Simulation summary

PBEsol predicts that neutral V_Ti (3-fold site) in C2PtTi3 (P63/mmc) (48-atom cell, chemical potentials of the pure elements) has a formation energy of 5.07 eV. HSE06 predicts that neutral O_i in cubic perovskite Cl3CsMn (30-atom cell, chemical potentials of the pure elements) (remark: doubtful: it includes the strain energy of another functional's geometry) has a formation energy of 1.29 eV. HSE06 predicts that neutral V_Mg (4-fold site) in AsCaMg2Sb (P3m1) (45-atom cell, chemical potentials of the pure elements) (remark: doubtful: it includes the strain energy of another functional's geometry) has a formation energy of 3.10 eV. PBEsol+D3 gives neutral Te_i in AlCsTe3 (P21/c) (40-atom cell, chemical potentials of the pure elements) (remark: doubtful: it includes the strain energy of another functional's geometry) a formation energy of 0.36 eV. r2SCAN predicts that neutral Pt_B in BCaPt3 (P-6m2) (30-atom cell, chemical potentials of the pure elements) has a formation energy of 2.22 eV. optB86b-vdW predicts that neutral Te_Sn (site 1 of 2) in PbSn3Te4 (Cmmm) (32-atom cell, chemical potentials of the pure elements) (remark: doubtful: it includes the strain energy of another functional's geometry) has a formation energy of 1.66 eV. BLYP gives neutral V_P in CaFeP2Ru (I-4m2) (25-atom cell, chemical potentials of the pure elements) (remark: doubtful: it includes the strain energy of another functional's geometry) a formation energy of 2.98 eV. OFR2 predicts that neutral V_Ga in GaNSc2Zr (P4/mmm) (40-atom cell, chemical potentials of the pure elements) (remark: doubtful: it includes the strain energy of another functional's geometry) has a formation energy of 3.84 eV. LDA gives a neutral Ag vacancy (next to 8 Ag and 4 Al) in Ag6InAl (P4/mmm) (32-atom cell, from the pure elements) (remark: doubtful: it includes the strain energy of another functional's geometry) a formation energy of 1.11 eV. vdW-DF-C09 gives neutral V_Sb (site 2 of 2) in ordered In0.75Ga0.25Sb (C2) (24-atom cell, chemical potentials of the pure elements) (remark: doubtful: it includes the strain energy of another functional's geometry) a formation energy of 0.98 eV. optB88-vdW gives neutral V_Cr (site 4 of 4) in Cr3KS5 (C2/m) (36-atom cell, chemical potentials of the pure elements) (remark: not the ground state; doubtful: it includes the strain energy of another functional's geometry) a formation energy of 2.84 eV. PET-OMAD-S (machine-learned potential) predicts that neutral Ag_Au in AgAuIn (I4mm) (27-atom cell, chemical potentials of the pure elements) has a formation energy of 0.24 eV.